First-principles data

Within r2SCAN meta-GGA, AlB6Fe7 (Amm2, orthorhombic) is found to have a magnetic moment per atom of 1.00 μB per atom.

Within r2SCAN meta-GGA, Fe3Al3Si2 (Pnna) is found to have a magnetic moment per atom of 0.12 μB per atom.

C3Na2Nb6O6 (P6_3/mcm, hexagonal) was studied in r2SCAN meta-GGA, where its magnetic moment per atom equals 0.00 μB per atom.

MoO6Ta2 (P2/m, monoclinic) was studied in r2SCAN+U, where its magnetic moment per atom equals 0.00 μB per atom.

Ir3O7 (P4_2/mnm, tetragonal) was studied in r2SCAN meta-GGA, where its magnetic moment per atom equals 0.00 μB per atom.

Within r2SCAN+rVV10, AcCsO2 (R-3m, rhombohedral) is found to have a magnetic moment per atom of 0.00 μB per atom.

Within r2SCAN meta-GGA, Nb5O15V (P-1, triclinic) is found to have a magnetic moment per atom of 0.00 μB per atom.

thenardite-type cadmium orthosilicate was studied in HSE06 hybrid DFT, where its magnetic moment per atom equals 0.00 μB per atom.

DyIn3O9Y2 (P6_3cm, hexagonal) was studied in HSE06 hybrid DFT (remark: 4f moments left out), where its magnetic moment per atom equals 0.00 μB per atom.

Within r2SCAN meta-GGA, O5SiTl2 (Pnnm, orthorhombic) is found to have a magnetic moment per atom of 0.00 μB per atom.

BiSe6Sn5 (P-1, triclinic) was studied in rev-vdW-DF2, where its magnetic moment per atom equals 0.00 μB per atom.

Ir3GaAs2 (Pnma) was studied in r2SCAN meta-GGA, where its magnetic moment per atom equals 0.00 μB per atom.

Within r2SCAN+rVV10, Ir5La2Ru (P-3m1, trigonal) (remark: the magnetic order is undecided) is found to have a magnetic moment per atom of 0.12 μB per atom.

Within r2SCAN meta-GGA, Co2Pd3 (I4/mmm) is found to have a magnetic moment per atom of 1.03 μB per atom.

FeAuO3 (Pnma) was studied in r2SCAN+U, where its magnetic moment per atom equals 0.00 μB per atom.

Within HSE06+D3, S4Sn3 (P2_1/c, monoclinic) is found to have a magnetic moment per atom of 0.00 μB per atom.

Within r2SCAN+U, lanthanum cobaltite (LaCoO3) (P2_1/m, monoclinic) is found to have a magnetic moment per atom of 0.00 μB per atom. As measured, LaCoO3 (phase not stated) has a saturation moment per atom of 0.12 μB (10 K, tensile-strained epitaxial film on LSAT(110), magnetization curve).

Within r2SCAN meta-GGA, O10Sn4Ti (P-1, triclinic) is found to have a magnetic moment per atom of 0.00 μB per atom.

SrY2Sc7As2S8 (C2/m) was studied in r2SCAN meta-GGA, where its magnetic moment per atom equals 0.00 μB per atom.

Al3Li (P6_3/mmc, hexagonal) was studied in DFT (PBEsol), where its magnetic moment per atom equals 0.00 μB per atom.

Within r2SCAN+U, VWO5 (P-1) (remark: the magnetic order is undecided) is found to have a magnetic moment per atom of 0.14 μB per atom.

celsian (barium aluminosilicate) was studied in DFT (PBEsol), where its magnetic moment per atom equals 0.00 μB per atom.

Within r2SCAN meta-GGA, Y3PdAu (R3) is found to have a magnetic moment per atom of 0.00 μB per atom.

Mg3Ga8Al2Sn3P16 (P-42c) was studied in r2SCAN meta-GGA, where its magnetic moment per atom equals 0.00 μB per atom.

Cu2SiS3 (C2) was studied in HSE06 hybrid DFT, where its magnetic moment per atom equals 0.00 μB per atom.

Within r2SCAN meta-GGA, Bi12BO20 (I23) is found to have a magnetic moment per atom of 0.03 μB per atom.

AlIn2P3 (I-4m2, tetragonal) was studied in r2SCAN meta-GGA, where its magnetic moment per atom equals 0.00 μB per atom.

As2BaN4 (I422, tetragonal) was studied in HSE06 hybrid DFT, where its magnetic moment per atom equals 0.00 μB per atom.

Within r2SCANh, Ca2O8Os3 (Cm, monoclinic) is found to have a magnetic moment per atom of 0.00 μB per atom.

Within r2SCAN+rVV10, actinium iodide (AcI3) (P-6, hexagonal) is found to have a magnetic moment per atom of 0.00 μB per atom.

Rh8TeZn6 (P4/mmm, tetragonal) was studied in r2SCAN meta-GGA, where its magnetic moment per atom equals 0.00 μB per atom.

Within r2SCAN meta-GGA, AsBGe22Ni20Pt4 (P1, triclinic) is found to have a magnetic moment per atom of 0.00 μB per atom.